According to optB88-vdW//rev-vdW-DF2, the decomposition of surface-bound C2H5 to surface-bound C2H4 and hydrogen adatom on Mo(111) (remark: not checked against measurements) has a reaction energy with each species adsorbed separately of -0.33 eV.

At the RPBE//rev-vdW-DF2 level, the reaction Co(Cp)* → Co(cyclo[CCHCHCHCH])* + H* on Si-terminated CoSi2(111) precovered with 2.0 Co(Cp) per nm² (1.49 nm² cell) (remark: this method puts whole depositions too far uphill) shows a reaction energy with each species adsorbed separately of 0.52 eV.

At the RPBE//rev-vdW-DF2 level, the reaction Rh(EtCp)(CO)* → Rh(CO)* + (EtCp)* on Rh(111) (remark: this method puts whole depositions too far uphill) shows a reaction energy with each species adsorbed separately of 0.48 eV.

At the HSE06-D3(BJ)//r²SCAN+rVV10 level, the reaction O-H* + Hf(OiPr)4 → O-Hf(OiPr)3* + iPrOH (Hf(OiPr)4 = tetraisopropoxohafnium) on Mo native oxide, modeled as a-MoO3 with 4.1 OH/nm² (in-plane cell area 1.46 nm²) (remark: not checked against measurements; one patch of a glass that a learned potential made) shows a reaction energy with the products still adsorbed, referenced to the separated reactants of -1.79 eV, an overall reaction energy, separated reactants to separated products of -0.85 eV and a by-product desorption energy of 0.94 eV.

At the optB88-vdW//r²SCAN+rVV10 level, the reaction Ta(NMe2)5 → C10H29N5Ta* + H* (by C-H scission; Ta(NMe2)5 = pentakis(dimethylamido)tantalum) on bare (0001) face of ruthenium (in-plane cell area 1.01 nm²) (remark: not checked against measurements) shows a ΔE_rxn (separated reactants → adsorbed products, surface annealed) of -2.35 eV.

At the rev-vdW-DF2 level, the reaction Si2H6* + Cl* → SiH3SiH2* + HCl* on Mo/Si-terminated tetragonal MoSi2(110) (remark: not checked against measurements; an adsorbate has partly split) shows a reaction energy with each species adsorbed separately of 0.87 eV.

At the rev-vdW-DF2 level, the elementary step *EtCp → *cyclo[C(CHCH3)CHCHCHCH] + *H over Ir(211) (remark: not checked against measurements) shows a reaction energy with each species adsorbed separately of -0.53 eV.

According to HSE06-D3(BJ)//r²SCAN+rVV10, the reaction O-H* + MoCl5 → O-MoCl4* + HCl on a-SiO2 with an OH site density of 4.1 sites/nm² (in-plane cell area 1.45 nm²) (remark: not checked against measurements; one patch of a glass that a learned potential made; the slab has a lower form) has a reaction energy with the products still adsorbed, referenced to the separated reactants of -0.71 eV, an overall reaction energy, separated reactants to separated products of -0.35 eV, a ΔE, separated reactants → separated products, annealed surface of -0.62 eV and a by-product desorption energy of 0.37 eV.